Computed values

amorphous InGaZnO4 of low density (5.53 g/cm³), Ga atom (bonded to 4 O; 3.98 Å from the defect) at an O vacancy holding one H (charge -1; as H on metal; the missing O was bonded to 3 In and 1 Ga; nearest metals Ga at 1.9 Å, In at 2.6 Å, In at 2.7 Å, In at 3.1 Å and Ga at 3.2 Å); r²SCAN (remark: not checked against measurements; a learned potential made the glass; metals trap two of the electrons, and in HSE06 such forms are almost never as stable as charge +1; includes a lasting rearrangement of the glass; without the cell's charged background, about 0.2 eV higher per unit of positive charge; with the core hole its sign may differ); Ga 1s binding energy shift in the initial-state approximation, relative to the Ga mean in the pristine film: 0.18 eV; initial-state ΔBE(Ga 1s) vs. the same atom without the defect: 0.09 eV
bare Ru(0001), surface Ru atom (bonded to 9 Ru, and to Cl and Al of the adsorbate; level with the adsorbate-free surface's top heavy atom) beside reacted AlCl3 (split into AlCl2 (on Ru) and Cl (on Ru)), coverage 0.99 per nm²; r²SCAN+rVV10 (remark: other products may be lower); smallest bonded Ru–Ru distance: 2.60 Å; Ru-Ru bond length (max): 2.76 Å; interatomic distance of the Ru-Cl bond (substrate to adsorbate): 2.49 Å; interatomic distance of the Ru-Al bond (substrate to adsorbate): 2.90 Å
amorphous SiO₂ with 4.1 OH per 100 Å² of surface, inhibitor layer of ethanol (bound by EtOH + OH* → C2H5O* + H2O), 1.45 nm² supercell; r²SCAN+rVV10 (remark: this method missed its lab check on layers' densities and losses; one patch of a glass that a learned potential made; the slab has a lower form; this layer may not form); reaction energy per added molecule from 0 to 0.7 per nm²: -0.20 eV; reaction energy per added molecule from 0.7 to 1.4 per nm²: -0.17 eV; reaction energy per added molecule from 1.4 to 2.1 per nm²: -0.09 eV; reaction energy per added molecule from 2.1 to 2.8 per nm²: -0.07 eV; reaction energy per added molecule from 2.8 to 3.4 per nm²: 0.02 eV; reaction energy per added molecule from 3.4 to 4.1 per nm²: 0.39 eV
Mo adatom at a close-packed step on Mo(110) with Ta at alternate step-edge sites; GGA-PBEsol (remark: the added element's arrangement is assumed); step-foot site energy referenced to the terrace: -0.772 eV
surface-hydroxylated m-HfO₂(1̄11) (2.3 OH_t and 2.3 OH_br per nm²), C atom (in C3H9HfNO; bonded to 3 H and C) of the adsorbed product of the step (O)2Hf(NEtMe)2* + H2O → (O)2Hf(NEtMe)(OH)* + HNEtMe (earlier: Hf(NEtMe)4 binds at O-H and loses NEtMe as HNEtMe, then the grafted group loses NEtMe as HNEtMe to another O-H), surface coverage 0.76 nm⁻²; HSE06 ΔSCF on r²SCAN+rVV10 geometries (remark: its lab check passed, but had no case like this; the product may have lower forms); binding energy E_b of the carbon 1s level with respect to the vacuum level of the surface without adsorbates (calibrated to one measured line): 290.19 eV
carbon (#227), Cr hopping between interstitial positions, path: the lowest for long-range travel, charge 0; HSE06 (remark: a rival form or path lies close; the same calculation in r2SCAN missed its lab check); minimum eigenvalue of ΔP_ij = P_ij(saddle) − ⟨P_ij(ground state)⟩, averaged over orientations, P being the elastic dipole tensor (positive for expansion): -15.5 eV; middle eigenvalue of ΔP = P_saddle − ⟨P_ground state⟩, with ⟨ ⟩ the average over orientations (positive for lattice expansion): 9.0 eV; highest principal value of the activation elastic dipole tensor (saddle point minus orientation-averaged ground state, positive for expansion): 14.0 eV
atomic Al adsorbed on Al/Ni-terminated NiAl(110); r²SCAN+rVV10//rev-vdW-DF2 (remark: the same calculation in rev-vdW-DF2 missed its lab check); formation energy with respect to Al(s): 0.28 eV
aqueous cleavage of the Ti-N bond of Ti(OOH)(OH)2-NHTi(OH)3 (a cluster model of titanium nitride in peroxide) by acid hydrolysis with H3O⁺, extra explicit H2O: 3, etchant: 1 mol/L, reaction type: hydrolysis; r²SCAN-D4/SMD//B3LYP-D4 (remark: this method missed its lab check; the metal has fewer neighbors than in many solids, so may react far more easily than its film; the metal may hold too few waters; ωB97M-V's barriers on metals are below measured ones; forms with a further bridge, which can be much lower, were left out); largest free energy barrier at 25 °C measured from the reactants or any preceding minimum: 32.5 kJ mol⁻¹; log10 of the per-bond transition state theory rate in s⁻¹ at 25 °C in 1 M etchant: 7.1
diamond cubic silicon (#227), Te_Si, 1 × 10²⁰ cm⁻³ defects in the +1 charge state, 1 unpaired electron each, excluding scattering by free carriers; PBEsol (partly with r²SCAN force constants) + T-matrix and Boltzmann transport (remark: the same calculation in r2SCAN missed its lab check on dopants that give free carriers; leaves out scattering by the defect's spin or reorientation; from a small supercell, whose images affect the defect strongly; sensitive to a small gap between the defect's levels); κ_lat(200 K): 74.0 W m-1 K-1; κ_lat(400 K): 43.0 W m-1 K-1; κ_lat(600 K): 30.9 W m-1 K-1
pristine Cu(111), reaction RuO4 → RuO4* (between the inhibitors) at a full inhibitor layer of butanoic acid (bound by nPrCOOH → C4H7O2* + ½ H2; 6.1 per nm²), less one molecule per cell,, in-plane cell area 1.48 nm², pressure of the gas 10 Pa; transition-state theory on r²SCAN+rVV10 (remark: not checked against measurements; from a constrained structure, not a true saddle; the inhibitors move aside, over an unknown barrier; the top may be a constrained point on the way into the layer; with estimated vibrations); log10 of the backward rate constant (s⁻¹) at 250 °C: -11.7; log10 of the reaction probability at 250 °C: 0.0